According to HSE06+D3(BJ), Na substituting for Ba in BaSbSe2F (P21/c) (1 in 8) has a calculated largest gap near E_F of 1.686 eV and a calculated highest occupied to lowest unoccupied eigenvalue gap of 0.000 eV.